DFT results

PBE+D3(BJ) run on Bi4SSeTe4 (space group C2/m, No. 12), sheet, thickness of 2 layers finished: mean distance to the nearest neighbour = 3.029 Å, height between the outermost atoms = 17.15 Å, mean spacing of the layers = 9.921 Å